DFT results

Within LAK on r2SCAN+rVV10 geometries, 2H-MoTe2 (P63/mmc) with a substitutional Nb_Mo density of 4.1×10²⁰ cm⁻³ (3.12% of the Mo sublattice) (periodically doped bulk layered solid, neutral dopants, cell held at the pristine r2SCAN+rVV10 size and shape, no spin-orbit interaction) (remark: not checked against measurements) is found to have a valence-band shift ΔEv relative to the undoped crystal, aligned at the host cores of 0.040 eV, a Bloch spectral weight of the VB edge of 97 %, an atom-projected weight of Nb at the valence band edge EV of 2.7 %, a host-core-aligned shift of the conduction band minimum (CBM) with doping of 0.020 eV, a Bloch character retained by the conduction band edge of 99 % and a Nb character at the bottom of the conduction band of 0.9 %.
Within r2SCAN meta-GGA, C hopping between interstitial positions in IrSi (Pnma) (highest-energy transition state of (100) in-plane migration, C with 2 Si and 2 Ir neighbors) is found to have a QTAIM atomic charge q(C) of -1.39 e and a C Bader volume of 10.3 Å³.
Interstitial P in BN (F-43m) (charge +1, no free-carrier scattering, 1e20 defects/cm³) was studied in HSE06 (partly with r2SCAN force constants) + T-matrix and Boltzmann transport (remark: the same calculation in r2SCAN missed its lab check on dopants that give free carriers; the defect's scattering is probably a little low), where its average inverse relaxation time for phonon-defect scattering at 3 THz equals 5.0 ns⁻¹, its average inverse relaxation time for phonon-defect scattering at 4 THz equals 27 ns⁻¹, its average inverse relaxation time for phonon-defect scattering at 6 THz equals 410 ns⁻¹, its average inverse relaxation time for phonon-defect scattering at 8 THz equals 150 ns⁻¹, its average inverse relaxation time for phonon-defect scattering at 12 THz equals 220 ns⁻¹ and its average inverse relaxation time for phonon-defect scattering at 16 THz equals 210 ns⁻¹.
the gas-phase dissociation YCl2(NHMe) → YCl2 + NHMe was studied in ωB97M-V//ωB97X-D3(BJ) (remark: not checked against measurements), where its bond dissociation energy (BDE) at 0 K equals 4.04 eV.
one Ru atom on free-standing monolayer 1H-MoSe2 with one Se vacancy in the upper face was studied in r2SCAN+rVV10 (remark: this method missed its lab check), where its binding energy at the most stable site, relative to the free atom (positive = bound) equals 4.93 eV, its transition-state energy relative to the isolated atom, for passage through the sheet equals -1.86 eV, its ΔE at the most stable site vs. bulk Ru equals 1.74 eV, its energy relative to bulk Ru at the transition state for passing through equals 4.81 eV, its energy of the lowest-energy site referenced to the adatom on the pristine sheet equals -2.46 eV and its saddle-point energy for permeation through the sheet, relative to an adatom on the pristine sheet equals 0.61 eV.
Within r2SCAN+rVV10 with HSE06 band edges, Ga at the Mo position (Ga(Mo)) in 2H-MoSe2 (remark: a charge may not be stable; this method missed its lab check) is found to have a minimum stable charge state of -3 e.
Within GGA-PBEsol, HfO2:Co (Pca2₁, 3.12% cation-site substitution, 1.56% of O sites vacant for charge balance) (σ = 0, one Hf31CoO63 SQS supercell, coherent polarization reversal with polar/spacer layer exchange) (remark: the same calculation in r2SCAN+rVV10 missed its lab check; another path to the same state is lower; real films switch at far lower fields) is found to have an Ec,int from the path's maximum slope, forward direction of 17.5 MV/cm and a theoretical intrinsic coercivity from the steepest slope of the polarization-reversal path, backward of 14.8 MV/cm.
Within ωB97M-V/C-PCM//B3LYP-D4 with no outer waters, the reaction [La(H2O)9]³⁺ + H2PO4⁻ ⇌ [La(H2PO4)(H2O)8]²⁺ + H2O in aqueous solution (ligand, in any protonation state: phosphate) (remark: the same calculation in ωB97M-V/SMD missed its lab check) is found to have a lg K for complex formation at 25 °C of 9.2.